DFT results

an O vacancy with added H near the interface of Al2O3 on In-terminated InAs(001), 0.4 Å into the amorphous Al2O3 from interface 1, the upper cation-terminated (001) face of InAs against Al2O3 / TASK (remark: one site in one model; shallow levels aren't counted; includes a wider rearrangement of the stack) / equilibrium defect charge state across the full band gap of InAs 1 e